DFT results

K4LiMg2GaAs4 (No. 121) was studied in r²SCAN+rVV10, where its volume equals 25.4 Å³ per atom.
Within DFT (r2SCAN), TiRe5N3 (No. 186) is found to have an energy of formation of -0.48 eV per atom.
Within hybrid DFT (HSE06), MgAl4N4 (R-3m) is found to have a calculated least direct gap of 2.44 eV.
Within DFT (r2SCAN), YMgAlSiO6 (No. 73) is found to have a volume of 10.5 Å³ per atom.